Simulation summary

[r2SCAN and HSE06] MnSe in P63mc: strongest infrared line = 214 cm-1, strongest infrared line's intensity = 216 km/mol, total infrared intensity = 337 km/mol, highest polar longitudinal frequency = 259 cm-1
[r²SCAN] Y4O4Se3 in Amm2, orthorhombic: strongest infrared line = 362 cm-1, strongest infrared line's intensity = 2412 km/mol, total infrared intensity = 8403 km/mol, highest polar longitudinal frequency = 553 cm-1
[r²SCAN] CuGa3P2Se2 in P-4m2, tetragonal: strongest infrared line = 359 cm-1, strongest infrared line's intensity = 630 km/mol, total infrared intensity = 1863 km/mol, highest polar longitudinal frequency = 384 cm-1
[r2SCAN+rVV10 and r2SCAN] Pb(AsF6)F in P-1, triclinic: strongest infrared line = 674 cm-1, strongest infrared line's intensity = 347 km/mol, total infrared intensity = 2356 km/mol, highest polar longitudinal frequency = 747 cm-1
[r2SCAN+rVV10 and r2SCAN] barium tetrachloroaluminate (BaAl2Cl8) in P2/c, monoclinic: strongest infrared line = 495 cm-1, strongest infrared line's intensity = 663 km/mol, total infrared intensity = 2071 km/mol, highest polar longitudinal frequency = 537 cm-1
[r²SCAN] phoenicochroite (dilead chromate oxide): strongest infrared line = 877 cm-1, strongest infrared line's intensity = 1282 km/mol, total infrared intensity = 6367 km/mol, highest polar longitudinal frequency = 956 cm-1
[r²SCAN] LaVN3 in P1, triclinic: strongest infrared line = 647 cm-1, strongest infrared line's intensity = 1245 km/mol, total infrared intensity = 8447 km/mol, highest polar longitudinal frequency = 957 cm-1
[r²SCAN] lakargiite (calcium zirconium trioxide): strongest infrared line = 272 cm-1, strongest infrared line's intensity = 799 km/mol, total infrared intensity = 6275 km/mol, highest polar longitudinal frequency = 726 cm-1
[r²SCAN] BaAg2GeS4 in I-42m, tetragonal: strongest infrared line = 389 cm-1, strongest infrared line's intensity = 644 km/mol, total infrared intensity = 2065 km/mol, highest polar longitudinal frequency = 409 cm-1
[r²SCAN] LiErS2 in R-3m, rhombohedral: strongest infrared line = 186 cm-1, strongest infrared line's intensity = 1468 km/mol, total infrared intensity = 2145 km/mol, highest polar longitudinal frequency = 365 cm-1
[r²SCAN] Cu2GaAlO4 in P-3m1: strongest infrared line = 468 cm-1, strongest infrared line's intensity = 1919 km/mol, total infrared intensity = 4762 km/mol, highest polar longitudinal frequency = 849 cm-1
[r2SCAN+U+rVV10 and HSE06] CrTa2F12 in P-1, triclinic: strongest infrared line = 570 cm-1, strongest infrared line's intensity = 878 km/mol, total infrared intensity = 4251 km/mol, highest polar longitudinal frequency = 742 cm-1
[r²SCAN] LaBiO3 in R3c, rhombohedral: strongest infrared line = 214 cm-1, strongest infrared line's intensity = 1316 km/mol, total infrared intensity = 5316 km/mol, highest polar longitudinal frequency = 548 cm-1
[r2SCAN+U and HSE06] CaMnSiO4 in Pnma: strongest infrared line = 867 cm-1, strongest infrared line's intensity = 716 km/mol, total infrared intensity = 4286 km/mol, highest polar longitudinal frequency = 1027 cm-1
[r²SCAN] BiZrO4 in P-1, triclinic: strongest infrared line = 290 cm-1, strongest infrared line's intensity = 1171 km/mol, total infrared intensity = 7382 km/mol, highest polar longitudinal frequency = 734 cm-1
[r²SCAN] Ba3ScIrO6 in R-3c, rhombohedral: strongest infrared line = 387 cm-1, strongest infrared line's intensity = 2073 km/mol, total infrared intensity = 7373 km/mol, highest polar longitudinal frequency = 596 cm-1
[r2SCAN+rVV10 and HSE06] NbSeI in R3m, rhombohedral: strongest infrared line = 150 cm-1, strongest infrared line's intensity = 40.4 km/mol, total infrared intensity = 136 km/mol, highest polar longitudinal frequency = 311 cm-1
[r2SCAN+rVV10 and r2SCAN] CdGaSbS in R3m, rhombohedral: strongest infrared line = 307 cm-1, strongest infrared line's intensity = 401 km/mol, total infrared intensity = 1041 km/mol, highest polar longitudinal frequency = 344 cm-1
[r2SCAN and HSE06] CsK2Yb(PO4)2 in P-3m1, trigonal: strongest infrared line = 971 cm-1, strongest infrared line's intensity = 5561 km/mol, total infrared intensity = 9635 km/mol, highest polar longitudinal frequency = 1165 cm-1
[r²SCAN] Sc2In4O9 in P-3c1, trigonal: strongest infrared line = 414 cm-1, strongest infrared line's intensity = 4447 km/mol, total infrared intensity = 12751 km/mol, highest polar longitudinal frequency = 650 cm-1
[r2SCAN+U and HSE06] LiMoO2 in R-3m, rhombohedral: strongest infrared line = 422 cm-1, strongest infrared line's intensity = 1573 km/mol, total infrared intensity = 2663 km/mol, highest polar longitudinal frequency = 651 cm-1
[r²SCAN] rhombohedral BiAlO3 in R3c, rhombohedral: strongest infrared line = 127 cm-1, strongest infrared line's intensity = 1297 km/mol, total infrared intensity = 5258 km/mol, highest polar longitudinal frequency = 685 cm-1
[r²SCAN] La2Ta2O7F2 in C2/m: strongest infrared line = 178 cm-1, strongest infrared line's intensity = 3723 km/mol, total infrared intensity = 16830 km/mol, highest polar longitudinal frequency = 965 cm-1
[r²SCAN] Hf2ZrNi4Sb4 in I-42m, tetragonal: strongest infrared line = 221 cm-1, strongest infrared line's intensity = 809 km/mol, total infrared intensity = 2414 km/mol, highest polar longitudinal frequency = 258 cm-1
[r²SCAN] HgZnO2 in R-3m: strongest infrared line = 582 cm-1, strongest infrared line's intensity = 1093 km/mol, total infrared intensity = 1962 km/mol, highest polar longitudinal frequency = 695 cm-1
[r²SCAN] ZnBe3Te4 in P-43m, cubic: strongest infrared line = 420 cm-1, strongest infrared line's intensity = 2285 km/mol, total infrared intensity = 2719 km/mol, highest polar longitudinal frequency = 498 cm-1
[r2SCAN+U and HSE06] MnSO3 in R-3: strongest infrared line = 845 cm-1, strongest infrared line's intensity = 1397 km/mol, total infrared intensity = 3137 km/mol, highest polar longitudinal frequency = 992 cm-1
[r²SCAN] Ba2Cu2HfS5 in C2/m, monoclinic: strongest infrared line = 120 cm-1, strongest infrared line's intensity = 971 km/mol, total infrared intensity = 3588 km/mol, highest polar longitudinal frequency = 337 cm-1
[r²SCAN] CsPO2F2 in Pnma: strongest infrared line = 1310 cm-1, strongest infrared line's intensity = 647 km/mol, total infrared intensity = 1852 km/mol, highest polar longitudinal frequency = 1360 cm-1
[r²SCAN] Na2Mg(SeO4)2·2H2O in P-1: strongest infrared line = 3432 cm-1, strongest infrared line's intensity = 3945 km/mol, total infrared intensity = 13858 km/mol, highest polar longitudinal frequency = 3490 cm-1
[r2SCAN+rVV10 and HSE06] MnGaAlSe4 in I-4: strongest infrared line = 365 cm-1, strongest infrared line's intensity = 520 km/mol, total infrared intensity = 1710 km/mol, highest polar longitudinal frequency = 385 cm-1
[r2SCAN+rVV10 and r2SCAN] Ba4P2S in Fd-3m, cubic: strongest infrared line = 193 cm-1, strongest infrared line's intensity = 1854 km/mol, total infrared intensity = 2551 km/mol, highest polar longitudinal frequency = 254 cm-1